DFT results

According to r²SCAN+rVV10//rev-vdW-DF2, cyclo[C(C(C)(CH3))CCHC(CH3)(O)CHCH](ads) → cyclo[C(C(C)(CH2))CCHC(CH3)(O)CHCH](ads) + H(ads) on Ru(10-11) (remark: not checked against measurements) has a reaction energy relative to isolated adsorbed species, without coadsorbate interactions of -0.28 eV. At the HSE06 level, O at an interstitial site in amorphous In-Ga-Zn oxide (In:Ga:Zn = 2:1:1 at. ratio) (site hosting a peroxide anion at net defect charge 0, cation–O distances 2.05 Å (Ga), 2.49 and 2.60 Å (both In) for one atom, 2.15 and 2.21 Å (both In) for the other) (remark: a learned potential made the glass; not checked against measurements, and a related check on crystals missed; one site in one model; includes a lasting rearrangement of the glass) shows an ε(0/2−) − E_v of 1.56 eV. According to r²SCAN+rVV10, DMATMS adsorbed on the bare Al(111) surface (not dissociated, surface concentration 0.91E14 cm-2) has a change in work function on adsorption (ΔΦ) of -1.29 eV. At the r²SCAN+rVV10 level, tetrakis(dimethylamido)molybdenum adsorbed on amorphous Ta2O5 surface with an OH density of 4.7 nm⁻² (simulation cell cross-section 1.27 nm²) (remark: one patch of a glass that a learned potential made; the slab has a lower form) shows a minimum interatomic distance between N of the adsorbed molecule and Ta of the substrate surface of 2.16 Å, a minimum interatomic distance between Mo of the adsorbed molecule and O of the substrate surface of 2.12 Å, a maximum adsorption-induced Mo–N bond stretching in the molecule of 17 % and a net charge of the adsorbed molecule by Bader charge analysis of 0.49 e. At the HSE06-D3(BJ)//r²SCAN+rVV10 level, the reaction P(SiH3)3(g) + Cl* → P(SiH3)2* + SiH3Cl(g) (exchange with a surface group; the two bonds swap partners) at a surface Ge atom on Ge(110) surface with Cl termination (periodic surface cell, 1.36 nm²) (remark: not checked against measurements; includes the strain of a crowded layer) shows an adsorption energy prior to reaction, negative for binding of -0.46 eV, a reaction energy ΔE, separated reactants → separated products of -0.14 eV and an E_rxn with the gaseous product still adsorbed, relative to the separated reactants of 1.60 eV. According to scalar-relativistic PBE0, an isolated neutral Ca–Ti atom pair (lowest state found, referenced to the free atoms) (remark: not checked against measurements) has a V(r = 1.8 Å) of 3.017 eV, a V(r = 2 Å) of 1.363 eV, a V(r = 2.2 Å) of 0.554 eV and a V(r = 2.4 Å) of 0.147 eV. According to B2GP-PLYP-D3(BJ)//ωB97X-D3(BJ), gaseous MoO⁺ (quartet, cation of: molybdenum monoxide) (remark: a ground state's spin is unsure) has a relative electronic energy of the doublet state (quartet = 0) of 0.15 eV. At the HSE06 ΔSCF on r²SCAN geometries level, B on Al's site next to C on N's site in wurtzite AlN in P63mc (charge -1, atom: C with 1 B at 1.63 Å and 3 Al at 1.94 to 1.95 Å, part of the defect) (remark: such values missed their lab check) shows a C 1s core-level shift with respect to C_N in the -1 charge state of 0.49 eV. At the transition-state theory on HSE06-D3(BJ)//r²SCAN+rVV10 level, the reaction N-H* + HfCl4 → N-HfCl3* + HCl on amorphous Si3N4 with 4.3 NH2 and 4.3 NH per 100 Å² of surface (cell footprint 1.16 nm², gas pressure set to 10 Pa) (remark: r2SCAN+rVV10 missed its lab check on sticking probabilities; its edge-sharing tetrahedra may be unusually reactive; one patch of a glass that a learned potential made; the slab has a lower form) shows an Arrhenius activation energy for reaction from the adsorbed state (250 °C) of 0.72 eV, a log10 of the rate constant from the adsorbed state in s⁻¹ at 250 °C of 5.1, a log10 of the rate constant of the reverse reaction in s⁻¹ at 250 °C of 12.4 and a decadic logarithm of the reaction probability per incident molecule at 250 °C of 0.0. At the ωB97X-D3(BJ) level, gaseous Al(NMe2)3⁻ (doublet, anion of: tris(dimethylamido)aluminium) (remark: the ion is at best metastable) shows a central atom–ligand distance d(Al–N) of 1.847 Å and a N-Al-N bond angle of 110 degrees. According to ωB97X-D3(BJ), the reactant complex of the gas-phase abstraction RhCl3 + CH3 → RhCl2 + CH3Cl (doublet) has a Rh-Cl internuclear distance for the bond broken in going from reactants to products of 2.21 Å, a MBO of the Rh–Cl bond that breaks in the reaction of 1.00, a C–Cl distance (bond formed in the reaction) of 3.13 Å and a Mayer bond order of the new C–Cl bond made by the reaction of 0.00. At the RPBE + defect scattering theory level, Ga on Ag's site in Ag in Fm-3m shows a dρ_0/dc (c → 0) of 2.64 μΩ cm per at.%. At the HSE06 on r²SCAN geometries level, an O atom (bonded to 3 In and 1 Zn at 2.05 to 2.24 Å) in InGaZnO4 quenched into the amorphous state at 270 K ps⁻¹ (melt-quench model no. 8, without defects) (remark: such values missed their lab check; a learned potential made the glass; the sign means little, as η is near 1) shows a ¹⁷O C_Q of -2.62 MHz. At the scalar-relativistic r²SCAN level, an isolated neutral He–Rh atom pair (lowest state found, referenced to the free atoms) (remark: not checked against measurements) shows a V(r = 1.3 Å) of 3.013 eV, a V(r = 1.4 Å) of 1.809 eV, a V(r = 1.5 Å) of 1.140 eV, a V(r = 1.6 Å) of 0.784 eV, a V(r = 1.8 Å) of 0.515 eV and a V(r = 2 Å) of 0.307 eV. According to ωB97M-V/SMD//B3LYP-D4 with no outer waters, the aqueous equilibrium [HfF2(OH)2(H2O)2] + HF ⇌ [HfF3(OH)(H2O)2] + H2O (remark: not checked against measurements, and ωB97M-V/SMD's mean absolute error on binding constants is 8.1 log units) has a decimal logarithm of the equilibrium constant K at 25 °C of 10.0 and a standard Gibbs free energy of reaction at 25 °C of -57.4 kJ/mol. At the harmonic transition-state theory on r²SCAN+rVV10//rev-vdW-DF2 level, the reaction CH3NCC(CH2)O* → CH3NC* + CH2CO* on Ni-terminated δ-Ni2Si(100) (axes b < a < c) (remark: the same calculation in rev-vdW-DF2 missed its lab check on barriers) shows a log10 of the forward rate coefficient in s⁻¹ at 200 °C of 3.1, a log10 of the forward rate coefficient in s⁻¹ at 300 °C of 5.2, a log10 of the forward rate coefficient in s⁻¹ at 400 °C of 6.7 and a log10 of the backward rate constant in site⁻¹ s⁻¹ at 300 °C and unit coverages of 4.0. According to PBE0-D3(BJ)//ωB97X-D3(BJ), the gas-phase dissociative ionization e⁻ + tBu-amd → (CH3)2CNC(CH3)NC(CH3)3 + CH3⁺ + 2 e⁻ (parent molecule: the neutral radical of the N,N'-di-tert-butylacetamidinato ligand) (remark: not checked against measurements) has a 0 K thermochemical threshold energy of 10.78 eV. According to r²SCAN-D4//ωB97X-D3(BJ), the gas-phase dissociative ionization e⁻ + BeO → Be⁺ + O + 2 e⁻ (remark: not checked against measurements) has a 0 K thermochemical threshold energy of 13.51 eV. At the r²SCAN level, interstitial H near the interface of monoclinic HfO2(001) on amorphous SiO2 (4.7 Å into the monoclinic HfO2 from interface 1, bonded to 1 O at charge +1, bonded to 3 Hf at charge -1, Fermi level at the VBM of monoclinic HfO2, against H2 molecules) (remark: one site in one model; the H stays a proton, with its electrons on the stack's own atoms; not checked against measurements) shows a formation energy (q = 0) of 2.64 eV. According to HISS, oxygen vacancy with incorporated sulfur near the interface between amorphous HfO2 and the amorphous In3GaZn2O8 beneath it (0.5 Å into the a-In3GaZn2O8 from interface 1) (remark: one site in one model; a lower structure may be missing; includes a wider rearrangement of the stack; not checked against measurements) has a passivation reaction energy (negative if exothermic) exchanging atoms with orthorhombic S8 (Fermi level at mid-gap of amorphous In3GaZn2O8) of -0.70 eV and a H2S passivation energy with H2 as by-product, negative when exothermic, Fermi level mid-gap in amorphous In3GaZn2O8 of -0.20 eV. According to RPBE//r²SCAN+rVV10, a neutral Bi atom on Si's site in H-covered Si(110) (1.25 nm² cell) (remark: r2SCAN+rVV10 missed its lab check) has a segregation energy from the sixth atomic layer to the top atomic layer, negative if favourable of -0.05 eV, a 6th-to-2nd-layer segregation energy, negative when segregation is favoured of -0.01 eV, an E_seg (layer 6 → layer 3), negative if favorable of 0.00 eV, an E_seg, 6th → 4th layer (negative if favorable) of -0.02 eV and a segregation energy from the sixth atomic layer to the top atomic layer, with that site's H gone to the gas as ½ H2 (negative if favourable) of -1.65 eV. At the r²SCAN-D4/SMD//B3LYP-D4 with no outer waters level, the reaction of aqueous Ge(OH)4 with C2H5NO2 to form Ge(C2H4NO2)(OH)3(H2O) (ligand, in any protonation state: glycinate) (remark: not checked against measurements, and ωB97M-V/SMD's mean absolute error on binding constants is 8.1 log units) shows a decimal logarithm of the equilibrium constant K at 25 °C of -2.1. At the HSE06 on r²SCAN geometries level, an O vacancy holding one H (charge 0; as H on metal; the missing O was bonded to 3 In; nearest metals In at 2.0 Å, In at 2.0 Å, In at 2.7 Å, In at 3.4 Å and In at 3.5 Å) in amorphous In-Zn oxide (In:Zn = 2:1) (remark: not checked against measurements; a learned potential made the glass; it may ionize in a larger cell; this form is never the stable one in HSE06) shows a standard deviation of the full EPR spectrum due to In, Ga and H hyperfine splittings of 278.6 mT, a root-mean-square width of the entire electron spin resonance spectrum arising from indium, gallium and hydrogen hyperfine interactions (neglecting the nucleus that broadens it most) of 77.8 mT and a PR_spin (fraction of cell, ≈170 atoms) of 0.046. According to r²SCAN, an In atom (neighbours O at 2.07, 2.12, 2.16, 2.27 and 2.30 Å; H at 2.06 Å; nearest metal Zn at 3.00 Å; 2.06 Å from the defect) at interstitial H (charge 0; as H on metal; nearest metals Zn at 1.7 Å, In at 2.1 Å, In at 2.5 Å, Zn at 2.9 Å and Zn at 3.0 Å) in amorphous In-Zn mixed oxide with a molar In-to-Zn ratio of 1:2 (remark: a learned potential made the glass; the structure isn't a minimum in HSE06; this method's Ga and In couplings were 30 to 70% too small in two measured radicals; the isotropic part lacks core polarization; this form is never the stable one in HSE06) has an isotropic hyperfine constant A_iso of ¹¹⁵In of -137 MHz, a ¹¹⁵In A-tensor principal value (smallest by absolute value) of -120 MHz, a middle eigenvalue of the In-115 hyperfine matrix (ordered by magnitude) of -145 MHz and a principal ¹¹⁵In hyperfine coupling constant of greatest magnitude of -147 MHz. At the rev-vdW-DF2//r²SCAN+rVV10 level, the reaction OH* + AcOH → OAc* + H2O (AcOH = acetic acid) on wurtzite CoO(0001) with 5.7 bridging OH per nm² (a model of native cobalt oxide) (simulation cell cross-section 1.40 nm²) (remark: not checked against measurements; this method nearly closes the oxide's gap) shows an energy of the adsorbed products relative to the separated reactants of -1.06 eV, an overall reaction energy, separated reactants to separated products of -0.86 eV and an energy required to desorb the gaseous product of 0.20 eV. According to PBEsol on r²SCAN+rVV10 geometries, a freestanding (112)-oriented tetragonal HfO2 (P42/nmc) thin film with a thickness of 8 cation layers (hkl in the 3.6 × 3.6 × 5.2 Å cell setting, 2×1 surface supercell, pristine surfaces) (remark: not checked against measurements; it may have no barrier to the lower form; only metastable) has a surface energy per unit area (mean of both faces) of 1.69 J/m2, an energy with respect to the bulk monoclinic (P21/c) phase of 613.0 meV per cation and a magnitude of the vacuum-level offset between the two faces of 0.00 eV. At the B3LYP-D4/C-PCM level, the intermediate in the aqueous cleavage of the Hf-O bond of Hf(OH)3-OY(OH)2(H2O) (a cluster model of doped or mixed HfO2) by F⁻ (3 further explicit waters, etchant at 1 mol/L, a path on which the metal first binds the new group; at this point: with the bond whole and a new group other than water on the metal) shows a hafnium–oxygen separation along the bond to the leaving group of 2.182 Å, an interatomic distance between Hf and F in the new bond of 2.045 Å and a bond angle between the newly attached and departing groups of 84 degrees. According to LDA, wurtzite AlN with Li on 8.33% of the cation sites and Hf on 16.7% of the cation sites (stress-free, one quasi-random Al36Hf8Li4N48 cell) (remark: the same calculation in r2SCAN+rVV10 missed its lab check) has a piezoelectric coupling coefficient k_t^2 of 22.4 %. According to PBE0-D3(BJ)//ωB97X-D3(BJ), the gas-phase dissociative ionization e⁻ + Cu(OMe) → Cu⁺ + OCH3 + 2 e⁻ (remark: not checked against measurements) has a 0 K thermochemical threshold energy of 10.22 eV. At the rev-vdW-DF2 level, solid C3H9NOSi (SMILES CC(C)=NO[SiH3]) (molecular solid, space group: P21/c, formula units per primitive cell: 4) (remark: this method missed its lab check on differences between like compounds; melting and decomposition are ignored; this functional's sublimation energies depend on the pseudopotentials) shows a decadic logarithm of the saturation pressure p_sat in Pa at -75 °C of -0.5, a decadic logarithm of the saturation pressure p_sat in Pa at -25 °C of 2.8, a decadic logarithm of the saturation pressure p_sat in Pa at 25 °C of 4.9 and a sublimation temperature at 1 Torr vapor pressure of 237 K. According to B2GP-PLYP-D3(BJ)//ωB97X-D3(BJ), the gas-phase dissociative ionization e⁻ + Al(iPr)3 → Al(iPr)2 + iPr⁺ + 2 e⁻ (remark: not checked against measurements) has a 0 K thermochemical threshold energy of 10.30 eV. At the HSE06 (relaxed in HSE06) level, O interstitial in amorphous In2O3 (at a site where it rests at charge 0 as a peroxide ion, with O bonded to In at 2.24 Å, In at 2.37 Å, In at 2.47 Å, and O bonded to In at 2.28 Å, In at 2.29 Å, In at 2.31 Å) (remark: a learned potential made the glass; not checked against measurements, and a related check on crystals missed; the RPA puts such levels lower in energy; one site in one model) shows an E_c − ε(0/2−) of 0.44 eV.